PET-OMat-S (machine-learned potential) predicts that MoNbTi6Ge4 [C2/m, No. 12] has a compression modulus of 134 GPa.
PBEsol predicts that ZnCd2MgTe4 [Amm2, No. 38] (remark: doubtful) has an average ε_∞ of 8.062, an orientation-averaged phonon thermal conductivity at 300 K of 4.671 W m-1 K-1, an orientation-averaged phonon thermal conductivity at 300 K for isotopically pure material of 4.753 W m-1 K-1 and an orientationally averaged refractive index in the long-wavelength limit of 2.839.
HISS predicts that GaV2C MAX phase (+3.6% axial strain in the [11-20] direction) (remark: without LO-TO splitting) has a highest Γ-point phonon frequency of 721 cm-1.
HSE06+D3 predicts that O1-NiO2 [P-3m1] (-0.8% uniaxial strain along [1-100]) has a volume of 10 A^3/atom.
LDA predicts that PtWV6 [I4/mmm, No. 139] has a density of electronic states g(E) within roughly 0.2 eV on either side of the Fermi level of 0.745 states/eV per atom.
PET-MAD-S 1.6 (machine-learned potential) gives Mg2PtO4 [Imma] a volume of 11 A^3/atom.
HSE06 gives Ni3CoTa2 [R-3m, No. 166] a volume of 13 A^3/atom.
HSE06 predicts that Sc2SnN3 [Immm] has a θ_D from the mean sound velocity of 604.1 K.